CrNb4S8 [P6_3/mmc, no. 194] by r²SCAN => nearest neighbours (Cr–S) 2.42 Å, nearest neighbours (Nb–S) 2.45 Å
BaS6 [Pbca, no. 61] by r2SCAN+rVV10 => nearest neighbours (S–S) 2.04 Å, nearest neighbours (Ba–S) 3.18 Å
Ba5Bi2O9(O2) [C2, no. 5] by r²SCAN => nearest neighbours (O–O) 1.50 Å, nearest neighbours (Bi–O) 2.04 Å, nearest neighbours (Ba–O) 2.51 Å
CuGa3As2Se2 [P-4m2] by r²SCAN => nearest neighbours (Cu–Se) 2.40 Å, nearest neighbours (Ga–As) 2.44 Å